r2SCAN predicts that tetragonal Al₃Ni₂Ti [P4/mmm] has a nearest-neighbour Ni–Al distance of 2.47 Å and a nearest-neighbour Ti–Al distance of 2.82 Å.
r2SCAN predicts that orthorhombic Au₅K₃Tl [Imma] has a product of resistivity and electron mean free path along the least favourable axis of 52.3 ×10⁻¹⁶ Ω m².